Computed values

## α-cristobalite SiO2(101) with 4.9 Q³ silanols/nm², C atom (in C4H14N3Zr; bonded to 3 H and N; one of 4 alike) of the adsorbed product of the step O-Zr(NMe2)3* + NH3 → O-Zr(NH2)(NMe2)2* + HNMe2 (earlier: Zr(NMe2)4 binds at O-H and loses NMe2 as HNMe2), 0.61 nm⁻² coverage
PBEsol ΔSCF on r2SCAN+rVV10 geometries results
remark: its lab check passed, but had no case like this; the product may have lower forms
BE(C 1s) relative to E_vac of the surface prior to adsorption (single-line experimental calibration): 290.74 eV

## bare RuAl(110), C atom (in C4F3; bonded to 2 C, and to Ru of the surface) of reacted hexafluorobutadiene (split into 3 × F (on Al and Ru) and C4F3 (on Al and Ru)), coverage 1.00 per nm²
PBEsol ΔSCF on r2SCAN+rVV10 geometries results
remark: its lab check passed, but had no case like this; other products may be lower
C 1s BE (vs. EF, one-point calibration to experiment): 284.44 eV